Computed values

Calculations on an In atom occupying a Zn lattice site in zincblende ZnSe (charge +1) with r2SCAN yield a displacement of In from the lattice site of 0.00 Å.